Computed values

According to PBEsol, PtAl2In2Ga (P-4m2) has a K$_{0}$ of 80 GPa.
According to PBEsol, CaGeSeO$_{6}$ (P312, No. 149) has a K$_{0}$ of 121 GPa.
According to PET-OMAD-S (machine-learned potential), CsK$_{5}$S$_{6}$ (Amm2, No. 38) has a K$_{0}$ of 19 GPa.
According to r²SCAN, CdHgZn2S3Se (Cm) has a K$_{0}$ of 65 GPa.
According to PBEsol, Zr$_{2}$TiIr$_{2}$In$_{3}$ (Amm2, No. 38) has a K$_{0}$ of 141 GPa.
At the SevenNet-l3i5 (machine-learned potential) level, YPt$_{2}$GaGe (P4/nmm, No. 129) (remark: doubtful: it relaxed to a cell whose proportions differ from the given one's by over 8%) shows a K$_{0}$ of 123 GPa.
According to PBEsol, alpha-copper indium selenide has a K$_{0}$ of 63 GPa. Experimentally, it has a bulk modulus of 53.6 GPa (chalcopyrite).
According to r²SCAN, SrZrAs$_{2}$O$_{8}$ (C2/m, No. 12) has a K$_{0}$ of 56 GPa.
At the r²SCAN level, Sc4CSe3 (I4/mmm) shows a K$_{0}$ of 91 GPa.
According to EAM (force field), CoAu$_{5}$ (P4/mmm, No. 123) has a K$_{0}$ of 172 GPa.
At the HISS level, Rb3K2CuAsP (R3m) shows a K$_{0}$ of 19 GPa.
According to PET-OMat-S (machine-learned potential), Zr$_{2}$Ge (I4/mmm, No. 139) has a K$_{0}$ of 111 GPa.